EAM (force field) predicts that Ag3Au [#139] (biaxially strained by -2% in the (001) plane) has a lowest ω_opt(Γ) (< 0 if imaginary) of 97.55 cm^-1.